DFT results

At the r2SCAN meta-GGA level, B3 MgTe shows an incompressibility of 38 GPa.
According to MACE-MPA-0 (machine-learned potential), Hf5ZrC2 in C2/m has an incompressibility of 118 GPa.
According to DFT (PBEsol), fluorite-type PtSn2 has an incompressibility of 109 GPa.
At the DFT (PBEsol) level, ScHfN in P-6m2 shows an incompressibility of 137 GPa.